r²SCAN with spin-orbit coupling gives In2GeS (space group I-42d) a Δ_SO (r2SCAN+SOC) of 0.127 eV, a VB-edge spin splitting Δ_v from r2SCAN of 38 meV, a linear spin-splitting coefficient at the valence band maximum (r2SCAN) of 0.28 eV Å, a Rashba character of the spin texture around the valence band maximum in r²SCAN of 0.00 % and a proportion of spin along one axis at the top of the valence band (r2SCAN meta-GGA) of 50 %.